Computed values

tetragonal Ag2CdSiTe4 (I-42m), (100)-oriented surface, d_slab = 15.7 Å; DFT (r2SCAN); ionization potential 5.6 eV
SrAg2Te2 (C2/c), (001) surface, 6.8 Å film; DFT (r2SCAN); ionization potential 4.9 eV
tetragonal tricalcium aluminate (Ca3Al2O6) (I4/mmm), (101)-oriented surface, d_slab = 10.8 Å; r2SCAN+D4; ionization potential 5.0 eV
orthorhombic O3VZn (Pnma), (100)-oriented surface, d_slab = 5.1 Å; hybrid DFT (HSE06); ionization potential 6.1 eV
ScInS2 (P63/mmc), (11-20) surface, 7.3 Å film; AM05; ionization potential 4.4 eV
tetragonal ordered LiBr0.5I0.5 (I-42d), (110)-oriented surface, d_slab = 4.3 Å; DFT (LDA); ionization potential 7.1 eV
orthorhombic MgO3V (Cmcm), (110)-oriented surface, d_slab = 14.0 Å; N12-SX; ionization potential 5.5 eV
orthorhombic ordered Hg0.4Zn0.6S (Imm2), (010)-oriented surface, d_slab = 9.9 Å; hybrid DFT (HSE06); ionization potential 6.2 eV
monoclinic indium(III) bromide (InBr3) (C2/m), atomically thin sheet, 2-layer slab; HSE06+D3; ionization potential 8.1 eV
HfZr2SiC4 (P3m1), (11-20) surface, 3.4 Å film; DFT-PBEsol; ionization potential 3.8 eV
MgZn2WN4 (I-42m), (100) surface, 11.7 Å film; DFT (r2SCAN); ionization potential 5.9 eV
monoclinic HgSe2Te (C2/m), atomically thin sheet, 3-layer slab; DFT (LDA); ionization potential 5.1 eV